Q: What does r²SCAN give for an In atom (neighbours O at 2.07, 2.10, 2.10, 2.16 and 2.44 Å; nearest metal In at 3.13 Å; 3.77 Å from the defect) at interstitial H (charge +1; as a hydroxyl; nearest metals Ga at 2.6 Å, Zn at 2.7 Å, In at 2.7 Å, In at 3.0 Å and In at 3.0 Å) in a-InGaZnO$_{4}$ model prepared by cooling at 270 K/ps (remark: not checked against measurements; a learned potential made the glass; includes a lasting rearrangement of the glass; without the cell's charged background, about 0.2 eV higher per unit of positive charge; with the core hole its sign may differ)?
A: The initial-state In 1s binding-energy shift (relative to its element's mean in the defect-free film) is 0.21 eV and the initial-state In 1s binding-energy shift (relative to the same atom without the defect) is -0.29 eV.